We ran ωB97X-D3(BJ) on the product complex (PC) for the ligand exchange InH2(CH3)(g) + BH3(g) → InH3(g) + BH2CH3(g) (singlet) and found that its indium–carbon distance for the bond that the reaction cleaves is 3.48 Å, its bond order (Mayer) of the In–C bond broken on going from reactants to products is 0.00, its boron–hydrogen distance for the bond that the reaction cleaves is 3.47 Å, its bond order (Mayer) of the B–H bond broken on going from reactants to products is 0.00, its In-H bond distance (bond that forms during the reaction) is 1.70 Å and its Mayer bond order (MBO) of the In–H bond created during the reaction is 0.96.